DFT results

[HSE06 hybrid DFT] HfCu4Zn4 (I4/mmm), (110) surface, 11.9 Å film (remark: doubtful: it includes the strain energy of another functional's geometry): surface energy = 1.14 J/m2
[EAM (force field)] trigonal Mg6Pd2Cu(11-20) (No. 164), 6.9 Å film: surface energy = 0.57 J/m2
[r2SCAN meta-GGA] tetragonal WMo6(001) (No. 139), 11.0 Å film: surface energy = 3.56 J/m2
[r2SCAN meta-GGA] Y2FeGa6 (Fm-3m), (111) surface, 4.9 Å film: surface energy = 1.18 J/m2
[r2SCAN meta-GGA] monoclinic Rb4IrO4(010) (No. 12), 6.5 Å film: surface energy = 0.47 J/m2
[DFT (PBEsol)] tetragonal HfNiSi2(100) (No. 129), 11.0 Å film: surface energy = 2.16 J/m2
[DFT (PBEsol)] Ag2CuSbSe4 (I-42m), (100) surface, 5.7 Å film: surface energy = 0.46 J/m2
[HSE06 hybrid DFT] ZrMo4 (I4/m), (100) surface, 7.2 Å film (remark: doubtful: it includes the strain energy of another functional's geometry): surface energy = 2.72 J/m2